Calculated properties

fluorinated monoclinic HfO<sub>2</sub>(001) surface with 7.6 bridging F atoms per nm², C atom (bonded to H, 2 C and Ru, and to Hf of the surface) of intact adsorbed Ru(EtCp)2, adsorbate coverage of 0.95 per nm²
functional: HSE06 ΔSCF on r²SCAN+rVV10 geometries
remark: not checked against measurements; one of several forms of this termination; the surface is metastable, as it has a lower form
core-level C 1s binding-energy shift (relative to C bonded to H, 2 C and Ru in gaseous Ru(EtCp)2, 1.43, 1.43 and 2.18 Å from its heavy neighbours): -0.09 eV

non-crystalline Si<sub>3</sub>N<sub>4</sub> functionalized with NH<sub>2</sub> at 4.3 groups/nm² and NH at 4.3 groups/nm², C atom (in a molecule with no bond to the surface; bonded to 3 H and Si; one of 3 alike) of intact adsorbed SiMe3(NMe2), adsorbate coverage of 0.86 per nm²
functional: HSE06 ΔSCF on r²SCAN+rVV10 geometries
remark: not checked against measurements; one small patch, and a learned potential made the glass; the surface is metastable, as it has a lower form
core-level C 1s binding-energy shift (relative to C bonded to 3 H and Si in gaseous SiMe3(NMe2)): -0.75 eV

(101)-oriented α-cristobalite SiO<sub>2</sub> with a single-silanol surface concentration of 4.9 × 10¹⁴ cm⁻², C atom (in C6H19N3Sb; bonded to 3 H and N; C-N 1.45 Å; one of 4 alike) of reacted Sb(NMe2)3 (turned into C6H19N3Sb (with H from the slab, on O)), adsorbate coverage of 0.61 per nm²
functional: PBEsol ΔSCF on r²SCAN+rVV10 geometries
remark: not checked against measurements; other products may be lower; less sure, as electrons probably drifted into a level that the hole pulls down
core-level C 1s binding-energy shift (relative to C bonded to 3 H and N in gaseous Sb(NMe2)3): 0.43 eV

hydroxylated (0001) surface of wurtzite ZnO with 5.6 bridging OH groups per nm², C atom (bonded to O and Mo, and to O of the surface) of intact adsorbed Mo(CO)6, adsorbate coverage of 0.92 per nm²
functional: PBEsol ΔSCF on r²SCAN+rVV10 geometries
remark: not checked against measurements; the slab has an unscreened polarization field; a bond of the surface opens; less sure, as electrons probably drifted into a level that the hole pulls down
core-level C 1s binding-energy shift (relative to C bonded to O and Mo in gaseous hexacarbonylmolybdenum): -3.62 eV

Ru(0001), with a quarter layer of O in hcp hollows (2×2), C atom (bonded to H and 2 C) of intact adsorbed Pt(MeCp)Me3, coverage 0.99 per nm²
functional: r²SCAN ΔSCF on r²SCAN+rVV10 geometries
remark: not checked against measurements; partly dissociated, with a bond stretched by over 18%
core-level C 1s binding-energy shift (relative to C bonded to H, 2 C and Pt in gaseous Pt(MeCp)Me3, 1.43, 1.43 and 2.33 Å from its heavy neighbours, after adding the adsorbate-free surface's work function): -1.51 eV
initial-state part of the C 1s shift (relative to C bonded to H, 2 C and Pt in gaseous Pt(MeCp)Me3, 1.43, 1.43 and 2.33 Å from its heavy neighbours, after adding the adsorbate-free surface's work function): 0.67 eV
final-state (screening) part of the C 1s shift (relative to C bonded to H, 2 C and Pt in gaseous Pt(MeCp)Me3, 1.43, 1.43 and 2.33 Å from its heavy neighbours, after adding the adsorbate-free surface's work function): -2.18 eV

bare, unpassivated (1-102) surface of the α polymorph of Al<sub>2</sub>O<sub>3</sub>, C atom (bonded to 3 H and C) of intact adsorbed EtSH, adsorbate coverage of 0.82 per nm²
functional: HSE06 ΔSCF on r²SCAN+rVV10 geometries
remark: not checked against measurements; at best metastable, as a reacted form is lower
core-level C 1s binding-energy shift (relative to C bonded to 3 H and C in gaseous EtSH): -0.32 eV

pristine (001) facet of C54-type TiSi<sub>2</sub>, C atom (bonded to 3 H and B) of intact adsorbed BMe3, adsorbate coverage of 0.64 per nm²
functional: r²SCAN ΔSCF on r²SCAN+rVV10 geometries
remark: not checked against measurements; the thin slab distorts; the surface is metastable, as it has a lower form; a bond of the surface opens
core-level C 1s binding-energy shift (relative to C bonded to 3 H and B in gaseous BMe3, after adding the adsorbate-free surface's work function): -2.05 eV
initial-state part of the C 1s shift (relative to C bonded to 3 H and B in gaseous BMe3, after adding the adsorbate-free surface's work function): 0.69 eV
final-state (screening) part of the C 1s shift (relative to C bonded to 3 H and B in gaseous BMe3, after adding the adsorbate-free surface's work function): -2.74 eV

Si(100)-(2×1), with one OH and one H on each dimer, and every OH on the same side of the row, C atom (in C4H12O4Ti; bonded to 3 H and O; C-O 1.42 Å) of reacted Ti(OMe)4 (turned into C4H13O5Ti (with OH from the slab, on Si)), coverage 0.85 per nm²
functional: PBEsol ΔSCF on r²SCAN+rVV10 geometries
remark: not checked against measurements; the surface is metastable, as it has a lower form; other products may be lower
core-level C 1s binding-energy shift (relative to C bonded to 3 H and O in gaseous Ti(OMe)4): -1.31 eV

4H-SiC in P6<sub>3</sub>mc, hexagonal, P–Ga defect pair (P<sub>Si</sub>–Ga<sub>Si</sub>), 4H polytype, charge 0, on the Si site with 4 C at 1.89 to 1.90 Å and the Si site with 4 C at 1.88 to 1.89 Å, atom: C with 1 P at 1.78 Å, 2 Si at 1.88 Å and 1 Ga at 2.03 Å, 1.8 Å from the defect
functional: r²SCAN ΔSCF
remark: such values missed their lab check
core-level C 1s binding-energy shift (relative to the same site in the perfect crystal): 0.24 eV
core-level C 1s binding-energy shift (relative to the mean over C's sites in the perfect crystal): 0.26 eV
initial-state part of the C 1s shift (relative to the same site in the perfect crystal): 0.33 eV
final-state (screening) part of the C 1s shift (relative to the same site in the perfect crystal): -0.09 eV

bare β-Ga2O3(010), C atom (in C4H10AlO; bonded to 3 H and C; 2.6 Å above the adsorbate-free surface's top heavy atom) of reacted AlMe2(OiPr) (split into C4H10AlO (on Ga and O) and CH3 (on Ga)), coverage 0.73 per nm²
functional: PBEsol ΔSCF on r²SCAN+rVV10 geometries
remark: not checked against measurements; the surface is metastable, as it has a lower form; other products may be lower
core-level C 1s binding-energy shift (relative to C bonded to 3 H and C in gaseous AlMe2(OiPr)): -0.02 eV

clean monoclinic ZrO<sub>2</sub>(-111) surface, C atom (bonded to 3 H and N; C-N 1.47 Å; one of 9 alike) of intact adsorbed Ta(NMe2)5, adsorbate coverage of 0.75 per nm²
functional: PBEsol ΔSCF on r²SCAN+rVV10 geometries
remark: not checked against measurements; partly dissociated, with a bond stretched by over 18%
core-level C 1s binding-energy shift (relative to C bonded to 3 H and N in gaseous Ta(NMe2)5): -0.38 eV

TiN(111) with NH adsorbed at 100% of the lattice positions that the next N atoms would occupy, C atom (in C7H13N2Ti; bonded to 3 H and N; one of 2 alike) of the adsorbed product of the step N-Ti(C5H5)(NMe2)2* + NH3 → N-Ti(C5H5)(NH2)(NMe2)* + HNMe2 (earlier: TiCp(NMe2)3 binds at N-H and loses NMe2 as HNMe2), adsorbate coverage of 1.08 per nm²
functional: PBEsol ΔSCF on r²SCAN+rVV10 geometries
remark: not checked against measurements; an idealized termination; the product may have lower forms; the hole is probably overscreened in this small cell
core-level C 1s binding-energy shift (relative to C bonded to 3 H and N in gaseous TiCp(NMe2)3, after adding the adsorbate-free surface's work function): -1.81 eV

clean Cu(111) surface, C atom (bonded to 3 H and N; one of 4 alike) of intact adsorbed SiH2(NMe2)2, adsorbate coverage of 1.14 per nm²
functional: PBEsol ΔSCF on r²SCAN+rVV10 geometries
remark: not checked against measurements; the hole is probably overscreened in this small cell
core-level C 1s binding-energy shift (relative to C bonded to 3 H and N in gaseous SiH2(NMe2)2, after adding the adsorbate-free surface's work function): -0.45 eV

bare W(110), C atom (bonded to 3 H and C; C-C 1.52 Å) of intact adsorbed AlEt3, coverage 0.88 per nm²
functional: RPBE ΔSCF on r²SCAN+rVV10 geometries
remark: not checked against measurements; at best metastable, as a reacted form is lower
core-level C 1s binding-energy shift (relative to C bonded to 3 H and C in gaseous AlEt3, after adding the adsorbate-free surface's work function): -0.99 eV

clean Mo(110) surface, C atom (bonded to 3 C, and to Mo of the surface) of intact adsorbed Pt(MeCp)Me3, adsorbate coverage of 0.89 per nm²
functional: RPBE ΔSCF on r²SCAN+rVV10 geometries
remark: not checked against measurements; partly dissociated, with a bond stretched by over 18%
core-level C 1s binding-energy shift (relative to C bonded to 3 C and Pt in gaseous Pt(MeCp)Me3, after adding the adsorbate-free surface's work function): -1.33 eV

bare Si0.5Ge0.5(100), with buckled dimers (p(2×2)), C atom (in CH3; bonded to 3 H, and to Si of the surface) of reacted GaMe3 (split into C2H6Ga (on Ge) and CH3 (on Si)), coverage 0.82 per nm²
functional: r²SCAN ΔSCF on r²SCAN+rVV10 geometries
remark: not checked against measurements; one random arrangement of the alloy; other products may be lower
core-level C 1s binding-energy shift (relative to C bonded to 3 H and Ga in gaseous GaMe3): -0.77 eV
initial-state part of the C 1s shift (relative to C bonded to 3 H and Ga in gaseous GaMe3): 1.05 eV
final-state (screening) part of the C 1s shift (relative to C bonded to 3 H and Ga in gaseous GaMe3): -1.82 eV